Computed values

Task: estimate the r2SCAN result for B trapped at a vacancy of Si in RhSi (Pnma) (B next to 6 Rh and 2 Si) (remark: rough, from a coarse k-mesh).
Answer: relaxation volume -6.0 Å³

Task: estimate the rev-vdW-DF2 result for AlMe3 adsorbed on bare CoSi2(111), ending in a Si-Co-Si trilayer (coverage 0.91 per nm², reacted: split into AlCH3 (on Co and Si) and 2 × CH3 (on Si), 2 Al-C bonds opened) (remark: not checked against measurements; counts from the monomer, though the vapour can be largely dimers; other products may be lower).
Answer: reactive adsorption energy from the gas (negative if exothermic) -2.93 eV

Task: estimate the HISS result for Re on Hf's site in monoclinic HfO2 (P21/c) (net spin 2 μB at charge +1 and 3 μB at charge 0) (remark: a lower electronic state was found; the host also self-traps holes; such barriers missed their lab check, and real ones can be far lower).
Answer: Marcus capture barrier (hole capture at charge 0) 0.41 eV

Q: What does rev-vdW-DF2//r²SCAN+rVV10 give for bis(tert-butylimido)bis(dimethylamido)molybdenum adsorbed on a full inhibitor layer of pyridine (bound by pyridine → C5H4N* + ½ H2; 4.6 per nm²), less one molecule per cell, on pristine Mo(110) (1.54 nm² surface unit cell) (remark: not checked against measurements; its electronic state is in doubt)?
A: The molecular adsorption energy (negative if bound) is -0.79 eV.

Q: What does HISS + one-dimensional multiphonon theory with HSE06 coupling give for the Sn-vacancy pair (Sn_Ga–V_O) in InGaZnO₄ (indium gallium zinc oxide) (P2/m) (cation-ordered structure, O site coordinated by 2 Ga + 2 Zn (mean distance 1.99 Å), total magnetic moment 1 μB for q = +2 and 0 μB for q = +1) (remark: one charge is never the lowest (negative U); the pair isn't bound at some charges; other routes probably dominate; such values missed their lab check badly, and real capture can be far faster)?
A: The direct multiphonon capture cross-section at 300 K (electron capture at charge +2) is 2.3e-16 cm² and the direct multiphonon capture cross-section at 300 K (hole capture at charge +1) is 1.6e-20 cm².

Q: What does rev-vdW-DF2 give for CH3N adsorbed on Ru(0001)?
A: The net Bader charge on the adsorbate is -0.57 e, the work function change on adsorption (one adsorbate per 1.02 nm²) is -0.47 eV and the highest harmonic wavenumber of the adsorbate is 2991 cm-1.

Task: estimate the HSE06 result for Sc,H-codoped t-HfO₂ (P42/nmc) with 3.12% Sc on the cation sublattice and 1.56% H on the anion sublattice (no applied stress, one SQS realization with cell contents Hf₃₁ScO₆₃H) (remark: not checked against measurements).
Answer: shortest edge of the pseudocubic cell 5.057 Å, middle edge of the pseudocubic cell 5.057 Å and longest edge of the pseudocubic cell 5.182 Å

Task: estimate the rev-vdW-DF2 result for Al(CH₃)₃Br* on Al/Sc-terminated Al₃Sc(111) (remark: an adsorbate has partly split).
Answer: net Bader charge on the adsorbate -0.83 e, work function change on adsorption (one adsorbate per 1.16 nm²) 0.12 eV and highest harmonic wavenumber of the adsorbate 3008 cm-1

Q: What does rev-vdW-DF2//r²SCAN+rVV10 give for SiCl₄ adsorbed on low-cristobalite SiO₂(101) with a surface NH₂ density of 4.9 nm⁻² (not dissociated, surface concentration 0.61E14 cm-2) (remark: not checked against measurements; the surface is metastable, as it has a lower form)?
A: The adsorption energy (negative if bound) is -0.46 eV.

Task: estimate the LDA result for GaN (wurtzite), Sc content 33.3% of cation sites ((0001) thin film under -1% biaxial strain, one quasirandom Ga₃₂Sc₁₆N₄₈ supercell) (remark: not checked against measurements).
Answer: static permittivity perpendicular to c (at fixed strain) 10.78 and static permittivity along c (at fixed strain) 12.88

Task: estimate the CCSD(T)//ωB97X-D3(BJ) result for gaseous CHCl=CHCl (name: (Z)-1,2-dichloroethylene).
Answer: vertical ionization energy 9.88 eV

Q: What does harmonic transition-state theory on r²SCAN+rVV10//rev-vdW-DF2 give for the surface reaction CH₃* → CH₂* + H* on the Si-terminated IrSi(011) surface (axes b < a < c) (remark: the same calculation in rev-vdW-DF2 missed its lab check on barriers)?
A: The log10 of the forward rate constant in s⁻¹ (200 °C) is 1.6, the log10 of the forward rate constant in s⁻¹ (300 °C) is 3.4, the log10 of the forward rate constant in s⁻¹ (400 °C) is 4.8 and the log10 of the backward rate constant in s⁻¹ (300 °C, per site at unit coverages) is 7.4.

Task: estimate the r²SCAN+rVV10 result for Ta(NMe2)5 adsorbed on bare Ir(111) (not dissociated, surface concentration 0.98E14 cm-2) (remark: partly dissociated, with a bond stretched by over 18%).
Answer: net Bader charge on the adsorbate 0.22 e and work function change on adsorption -2.14 eV

Q: What does r²SCAN+rVV10 give for the reaction MoF6 → MoF5* + F* on Cu₂O(100) with 5.6 bridging OH/nm² (model of native copper oxide) (1.43 nm² surface unit cell)?
A: The Mo-O distance at the transition state (a bond that the reaction forms) is 2.14 Å, the F-Cu distance at the transition state (a bond that the reaction forms) is 2.10 Å, the Mo-F distance at the transition state (a bond that the reaction breaks) is 2.79 Å and the lower bound on the transition state's imaginary frequency is 135 cm-1.

Task: estimate the rev-vdW-DF2 result for a 0°-aligned MoS₂/MoS₂ bilayer (bottom layer AbA, top layer BcB) (layers pressed together at 1 GPa, registry given from bottom to top, anions as capital letters) (remark: not checked against measurements).
Answer: calculated band gap 1.17 eV

Q: What does PBEsol give for a single Cu adatom on TiN(111), with a full layer of F in the places of the next N (unreacted with the surface) (remark: the same calculation in r2SCAN+rVV10 missed its lab check; an idealized termination)?
A: The binding energy against the free atom (positive if bound) is 0.07 eV.